Simulation summary

Task: estimate the r²SCAN result for BaSrCa$_{2}$P$_{2}$O (I4mm).
Answer: lowest optical phonon at the zone centre (negative if imaginary) 81.99 cm⁻¹

Task: estimate the GGA-PBEsol result for NiAgCu3 (Imm2) (+3% biaxial strain in the (001) plane).
Answer: lowest optical phonon at the zone centre (negative if imaginary) 94.56 cm⁻¹

Q: What does LDA give for tantalum monoxide (R$\bar{3}$m)?
A: The lowest optical phonon at the zone centre (negative if imaginary) is 193.1 cm⁻¹.

Task: estimate the PET-OMat-S (machine-learned potential) result for Pd$_{2}$AgSn$_{2}$ (P$\bar{3}$m1).
Answer: lowest optical phonon at the zone centre (negative if imaginary) 67.97 cm⁻¹

Q: What does HSE give for cesium dichlorobromide (R$\bar{3}$m)?
A: The lowest optical phonon at the zone centre (negative if imaginary) is 45.49 cm⁻¹.

Q: What does r²SCAN give for K2NaBi (P63/mmc) (-2% biaxial strain in the (0001) plane)?
A: The lowest optical phonon at the zone centre (negative if imaginary) is 32.75 cm⁻¹.

Task: estimate the r²SCAN result for MnCo$_{2}$Ge (Fm$\bar{3}$m) (-3% biaxial strain parallel to (001)).
Answer: lowest optical phonon at the zone centre (negative if imaginary) 219.8 cm⁻¹

Task: estimate the GGA-PBEsol result for ordered Sr$_{0.25}$Ca$_{0.75}$S (P4/mmm).
Answer: lowest optical phonon at the zone centre (negative if imaginary) 73.04 cm⁻¹, mean electronic relative permittivity 5.121, mean lattice thermal conductivity at 300 K 10.88 W/(m K), lattice thermal conductivity across the c axis at 300 K 12.72 W/(m K), lattice thermal conductivity along the c axis at 300 K 7.179 W/(m K) and mean lattice thermal conductivity at 300 K with a single isotope of each element 11.16 W/(m K)

Task: estimate the PET-OMat-S (machine-learned potential) result for ZrMoZn$_{4}$ (F$\bar{4}$3m) (+1% biaxial strain parallel to (111)).
Answer: lowest optical phonon at the zone centre (negative if imaginary) 77.90 cm⁻¹

Task: estimate the r²SCAN result for YAu$_{2}$Si$_{2}$ (I4/mmm) (shear strain of +2.25% between the [110] and [001] directions).
Answer: lowest optical phonon at the zone centre (negative if imaginary) 44.76 cm⁻¹

Q: What does LDA give for Y3C2 (R-3m)?
A: The lowest optical phonon at the zone centre (negative if imaginary) is 77.37 cm⁻¹.

Q: What does LDA give for CdAt$_{3}$ (C2)?
A: The lowest optical phonon at the zone centre (negative if imaginary) is 25.44 cm⁻¹.

Q: What does r²SCAN give for platinum digermanide (Pnnm)?
A: The lowest optical phonon at the zone centre (negative if imaginary) is 80.38 cm⁻¹.

Q: What does r²SCAN+rVV10 give for BaBi$_{2}$Se$_{4}$ (R$\bar{3}$m) (fixed BaBi$_{2}$S$_{4}$ cell)?
A: The lowest optical phonon at the zone centre (negative if imaginary) is 36.71 cm⁻¹.

Q: What does r²SCAN give for Cu$_{2}$CdSnS$_{2}$Se$_{2}$ (C2) (-0.75% biaxial strain parallel to (001))?
A: The lowest optical phonon at the zone centre (negative if imaginary) is 52.25 cm⁻¹.

Task: estimate the PET-OMat-S (machine-learned potential) result for ordered Sr$_{0.5}$Ca$_{0.5}$Br (R$\bar{3}$m) (uniaxially strained by +3% along [1$\bar{1}$00], zero transverse strain).
Answer: lowest optical phonon at the zone centre (negative if imaginary) 30.31 cm⁻¹

Task: estimate the optPBE-vdW result for KAuICl (R3m) (remark: doubtful: it relaxed to a cell whose proportions differ from the given one's by over 8%).
Answer: lowest optical phonon at the zone centre (negative if imaginary) 48.05 cm⁻¹

Task: estimate the HSE06+D3 result for CS2 (Cmce) (at 3 GPa).
Answer: lowest optical phonon at the zone centre (negative if imaginary) 52.55 cm⁻¹

Task: estimate the r²SCAN result for NiPt$_{3}$ (Pmmm) (fixed NiCu$_{3}$ cell).
Answer: lowest optical phonon at the zone centre (negative if imaginary) 116.2 cm⁻¹

Task: estimate the GGA-PBEsol result for NbGeAs (I4mm).
Answer: lowest optical phonon at the zone centre (negative if imaginary) 164.3 cm⁻¹

Q: What does GGA-PBEsol give for NbRuB (P$\bar{6}$2m)?
A: The lowest optical phonon at the zone centre (negative if imaginary) is 169.0 cm⁻¹.

Task: estimate the GGA-PBEsol result for Ca4N2HI (R-3m).
Answer: lowest optical phonon at the zone centre (negative if imaginary) 64.95 cm⁻¹, mean electronic relative permittivity 5.724, long-wavelength refractive index (mean over directions) 2.392 and birefringence (extraordinary less ordinary index) -0.011

Q: What does GGA-PBEsol give for Nb$_{2}$PdSi$_{2}$ (Immm) (uniaxially strained by -0.75% along [100])?
A: The lowest optical phonon at the zone centre (negative if imaginary) is 107.1 cm⁻¹.

Q: What does HISS give for BaSrZr$_{2}$O$_{6}$ (Imm2)?
A: The lowest optical phonon at the zone centre (negative if imaginary) is 10.56 cm⁻¹.

Q: What does GGA-PBEsol give for indium oxide (R$\bar{3}$) (shear strain of +1.5% between the [11$\bar{2}$0] and [1$\bar{1}$00] directions)?
A: The lowest optical phonon at the zone centre (negative if imaginary) is 107.5 cm⁻¹.

Task: estimate the r²SCAN result for ordered AlAs$_{0.25}$Sb$_{0.75}$ (P$\bar{4}$m2) (uniaxially strained by +1% along [100]).
Answer: lowest optical phonon at the zone centre (negative if imaginary) 63.64 cm⁻¹, mean lattice thermal conductivity at 300 K 40.23 W/(m K), lattice thermal conductivity across the c axis at 300 K 43.95 W/(m K), lattice thermal conductivity along the c axis at 300 K 32.81 W/(m K) and mean lattice thermal conductivity at 300 K with a single isotope of each element 41.62 W/(m K)

Q: What does GGA-PBEsol give for AlGa3N3As (Cm)?
A: The lowest optical phonon at the zone centre (negative if imaginary) is 76.32 cm⁻¹.

Task: estimate the r²SCAN result for HgSb2Se2Cl2 (C2/m) (+2.4% biaxial strain in the (001) plane, other dimensions held).
Answer: lowest optical phonon at the zone centre (negative if imaginary) -58.75 cm⁻¹, mean electronic relative permittivity 7.271 and long-wavelength refractive index (mean over directions) 2.696

Q: What does PET-MAD-S 1.6 (machine-learned potential) give for Cu$_{3}$VS$_{3}$Se (R3m)?
A: The lowest optical phonon at the zone centre (negative if imaginary) is 79.99 cm⁻¹, the mean lattice thermal conductivity at 300 K is 7.863 W/(m K), the lattice thermal conductivity across the c axis at 300 K is 7.255 W/(m K), the lattice thermal conductivity along the c axis at 300 K is 9.080 W/(m K) and the mean lattice thermal conductivity at 300 K with a single isotope of each element is 7.983 W/(m K).

Task: estimate the r²SCAN result for CaY$_{2}$SnO$_{6}$ (R3) (+3% biaxial strain parallel to (10$\bar{1}$0)).
Answer: lowest optical phonon at the zone centre (negative if imaginary) 140.7 cm⁻¹

Q: What does LDA give for B$_{2}$Al$_{2}$P$_{3}$As (P3m1)?
A: The lowest optical phonon at the zone centre (negative if imaginary) is 79.59 cm⁻¹.

Q: What does PET-OMat-S (machine-learned potential) give for Ga$_{3}$AlP$_{2}$Sb$_{2}$ (R3m)?
A: The lowest optical phonon at the zone centre (negative if imaginary) is 39.21 cm⁻¹.